Simulation summary

r2SCAN run on low-density a-InGaZnO4 model with ρ = 5.53 g·cm⁻³, In atom (neighbours O at 2.07, 2.12, 2.16, 2.51 and 2.55 Å; nearest metal In at 3.14 Å; 2.01 Å from the defect) with the most spin in its sphere at an O vacancy (charge +1; the missing O was bonded to 3 In; nearest metals In at 1.9 Å, In at 2.0 Å, In at 2.6 Å, Ga at 2.9 Å and In at 3.1 Å) (remark: not checked against measurements; a learned potential made the glass; this method's Ga and In couplings were 30 to 70% too small in two measured radicals; the isotropic part lacks core polarization; this form is never the stable one in HSE06) finished: ¹¹⁵In isotropic hyperfine coupling constant = 2335 MHz, principal value of A(¹¹⁵In) with the smallest magnitude = 2268 MHz, ¹¹⁵In hyperfine interaction along the principal axis of second-strongest coupling = 2270 MHz, ¹¹⁵In A-tensor principal value (largest by absolute value) = 2469 MHz